Computed values

We ran r2SCAN+rVV10//rev-vdW-DF2 on the reaction H2O* → OH* + H* on Si-terminated CoSi2(111) precovered with 16.1 Si per nm² (1.12 nm² cell) (remark: the same calculation in rev-vdW-DF2 missed its lab check on clean surfaces' barriers; it binds differently on the clean surface) and found that its transition-state destabilisation relative to the clean surface, both energies referenced to the gas (positive = less stable) is 0.02 eV. We ran optB88-vdW//rev-vdW-DF2 on the reaction Mo(C6H6)2* + O* → Mo(cyclo[CCHCHCHCHCH])(C6H6)* + OH* on Mo(110) precovered with 4.6 O per nm² (1.75 nm² cell) (remark: the same calculation in rev-vdW-DF2 missed its lab check on clean surfaces' barriers; the clean surface's cell may differ in width) and found that its transition-state destabilisation relative to the clean surface, both energies referenced to the gas (positive = less stable) is 0.51 eV. We ran r2SCAN+rVV10//rev-vdW-DF2 on N2O(ad) → NO(ad) + N(ad) on EtCp/Ru(0001) (EtCp precoverage 1.9 × 10¹⁴ cm⁻²) (periodic surface cell of 1.59 square nanometres) (remark: the same calculation in rev-vdW-DF2 missed its lab check on clean surfaces' barriers; the clean surface's value is doubtful; the clean surface's cell may differ in width) and found that its transition-state destabilisation relative to the clean surface, both energies referenced to the gas (positive = less stable) is -0.30 eV. We ran RPBE//rev-vdW-DF2 on the reaction Ni(iPr-amd)2* → Ni(CH3CH(CH2)NC(CH3)NCH(CH3)CH3)(iPr-amd)* + H* on Al/Ni-terminated NiAl(110) precovered with 7.3 CH3 per nm² (1.64 nm² cell, iPr-amd: N,N'-diisopropylacetamidinate) (remark: the clean surface was searched harder than the layer; it binds differently on the clean surface) and found that its transition-state destabilisation relative to the clean surface, both energies referenced to the gas (positive = less stable) is 1.17 eV. When H2 dissociation (H2* → 2 H*) on Ir(111) with 2.9 preadsorbed CH2CHCH2 per nm² (periodic surface cell of 1.03 square nanometres) is calculated with r2SCAN+rVV10//rev-vdW-DF2 (remark: the same calculation in rev-vdW-DF2 missed its lab check on clean surfaces' barriers; the saddle is mainly another motion than the bond's breaking; the clean surface's value is doubtful), the transition-state destabilisation relative to the clean surface, both energies referenced to the gas (positive = less stable) is 0.03 eV. We ran r2SCAN+rVV10//rev-vdW-DF2 on MoO2Cl2* → MoOCl2* + O* on H-precovered, Si-terminated tetragonal MoSi2(112) (7.3 H/nm²) (periodic surface cell of 1.24 square nanometres) (remark: the same calculation in rev-vdW-DF2 missed its lab check on clean surfaces' barriers; the surface itself rearranges; the layer rearranges into a higher form than its reference, and a lower one may exist; the clean surface was searched harder than the layer) and found that its transition-state destabilisation relative to the clean surface, both energies referenced to the gas (positive = less stable) is 0.39 eV. We ran r2SCAN+rVV10//rev-vdW-DF2 on the reaction Al(CH3)2Cl* → Al(CH3)2* + Cl* on Al-terminated θ-CuAl2(001) precovered with 2.2 acac per nm² (1.83 nm² cell, acac: acetylacetonate) (remark: the same calculation in rev-vdW-DF2 missed its lab check on clean surfaces' barriers; the layer has a lower arrangement that the search missed; the saddle has no imaginary mode on a rigid slab; the surface itself rearranges; it binds differently on the clean surface; the clean surface's cell may differ in width) and found that its transition-state destabilisation relative to the clean surface, both energies referenced to the gas (positive = less stable) is 0.16 eV. We ran rev-vdW-DF2 on the reaction Rh(CH3C(O)CHC(CH2)O)(acac)2* → Rh(acac)2* + CH3C(O)CHC(CH2)O* on Rh(111) precovered with 15.9 Si per nm² (1.57 nm² cell, acac: acetylacetonate) (remark: this method missed its lab check on clean surfaces' barriers; the saddle has no imaginary mode on a rigid slab; the saddle is mainly another motion than the bond's breaking; it binds differently on the clean surface; the clean surface's cell may differ in width) and found that its transition-state destabilisation relative to the clean surface, both energies referenced to the gas (positive = less stable) is 0.11 eV. When the reaction SiH4* → SiH3* + H* on Co/Si-terminated CoSi(100) precovered with 20.5 Co per nm² (1.17 nm² cell) is calculated with optB88-vdW//rev-vdW-DF2 (remark: the same calculation in rev-vdW-DF2 missed its lab check on clean surfaces' barriers; the barrier may be too low, as DFT didn't follow the whole path; the clean surface's value is doubtful), the transition-state destabilisation relative to the clean surface, both energies referenced to the gas (positive = less stable) is -0.70 eV. When the reaction Si2H6* + Br* → SiH3SiH2* + HBr* on Si-terminated C54-TiSi2(111) precovered with 8.8 Br per nm² (periodic surface cell of 1.36 square nanometres) is calculated with rev-vdW-DF2 (remark: this method missed its lab check on clean surfaces' barriers; the layer has a lower arrangement that the search missed; the barrier may be too high, as the path starts above the reactants' lowest state; the surface itself rearranges; the layer rearranges into a lower form than its reference; the search may have missed a lower arrangement of the layer; may include a further rebuilding of the surface; the layer is metastable; it binds differently on the clean surface), the transition-state destabilisation relative to the clean surface, both energies referenced to the gas (positive = less stable) is 1.49 eV.